Calculated properties

Crystal; Case; Functional; Remark; Result
amorphous SiO2 with 4.1×10¹⁴ OH/cm²; "reaction O-H* + Hf(NEtMe)4 → O-Hf(NEtMe)3* + HNEtMe (Hf(NEtMe)4 = tetrakis(ethylmethylamido)hafnium) at a full inhibitor layer of butylphosphonic acid (bound by BuPO3H2 + OH* → PC4H10O3* + H2O; 3.4 per nm²), less one molecule per cell,, cell footprint 1.45 nm², gas pressure set to 10 Pa"; transition-state theory on r2SCAN+rVV10; "not checked against measurements; an unconfirmed saddle; one patch of a glass that a learned potential made; the separated products may be too high; the slab has a lower form; with estimated vibrations"; "log₁₀ of the net reaction rate per surface site (s⁻¹) at 150 °C, side reactions ignored 0.0; log₁₀ of the net reaction rate per surface site (s⁻¹) at 250 °C, side reactions ignored -1.5; log₁₀ of the net reaction rate per surface site (s⁻¹) at 350 °C, side reactions ignored -2.5"
pristine W(110); "reaction hexyne → C6H9* + H* (by C-H scission; hexyne = 3-hexyne), cell footprint 1.13 nm², gas pressure set to 10 Pa"; transition-state theory on r2SCAN+rVV10; "this method missed its lab check on sticking probabilities; assumes that the H is carried off"; "log₁₀ of the net reaction rate per surface site (s⁻¹) at 150 °C, side reactions ignored 4.5; log₁₀ of the net reaction rate per surface site (s⁻¹) at 250 °C, side reactions ignored 4.4; log₁₀ of the net reaction rate per surface site (s⁻¹) at 350 °C, side reactions ignored 4.4; log₁₀ of the net reaction rate per surface site (s⁻¹) at 450 °C, side reactions ignored 4.3"
amorphous HfO2 with 6.7×10¹⁴ OH/cm²; "reaction O-H* + MoCl5 → O-MoCl4* + HCl at a full inhibitor layer of bis(dimethylamino)dimethylsilane (bound by SiMe2(NMe2)2 + H* → SiC4H12N* + C2H7N; 1.7 per nm²), cell footprint 1.19 nm², gas pressure set to 10 Pa"; transition-state theory on rev-vdW-DF2//r2SCAN+rVV10; "not checked against measurements; from a constrained structure, not a true saddle; includes a rearrangement of the surface; one patch of a glass that a learned potential made; with estimated vibrations"; "log₁₀ of the net reaction rate per surface site (s⁻¹) at 250 °C, side reactions ignored 0.0; log₁₀ of the net reaction rate per surface site (s⁻¹) at 400 °C, side reactions ignored -0.4; log₁₀ of the net reaction rate per surface site (s⁻¹) at 550 °C, side reactions ignored -0.7"
amorphous Si3N4 with 4.3 NH2 and 4.3 NH per nm²; "reaction [C2F3O2]* + Ru(tmm)(CO)3 → [C2F3O2]Ru(tmm)(CO)2* + CO (Ru(tmm)(CO)3 = tricarbonyl(trimethylenemethane)ruthenium) at a full inhibitor layer of CF3COOH (bound by CF3COOH + NH2* → C2O2F3* + NH3; 3.4 per nm²), less one molecule per cell,, 1.16 nm² cell, gas at 10 Pa"; transition-state theory on r2SCAN+rVV10; "not checked against measurements; an unconfirmed saddle; its edge-sharing tetrahedra may be unusually reactive; one patch of a glass that a learned potential made; the separated products may be too high; the slab has a lower form; with estimated vibrations"; "log₁₀ of the net reaction rate per surface site (s⁻¹) at 150 °C, side reactions ignored -14.4; log₁₀ of the net reaction rate per surface site (s⁻¹) at 250 °C, side reactions ignored -11.7; log₁₀ of the net reaction rate per surface site (s⁻¹) at 350 °C, side reactions ignored -9.8"